First-principles data

When the reaction TiCl4 → TiCl3* + Cl* (dissociative adsorption) on unterminated amorphous InGaZnO₄ (calculated in a cell of 1.16 square nanometers) is calculated with r2SCAN+rVV10 (remark: one patch of a glass that a learned potential made), the zero-point vibrational energy (ZPVE) correction to the barrier from the adsorbed state is 0.00 eV, the zero-point energy correction to the transition-state energy relative to the separated reactants is 0.03 eV, the zero-point vibrational energy (ZPVE) correction to the adsorption energy prior to reaction is 0.03 eV and the ZPE correction to the reaction energy, separated reactants to product is 0.04 eV. We ran r2SCAN+rVV10 on the reaction C2H5* + H* → C2H6(g) (recombinative desorption) at two top atoms that face each other across a trough (In-C2H5 and N-H) on otherwise clean InN(101̄0) surface (cell cross-section 1.61 nm² parallel to the surface) and found that its ΔZPE‡ from the initial state of the path is -0.14 eV and its change in zero-point energy on reaction to the separated products is -0.02 eV.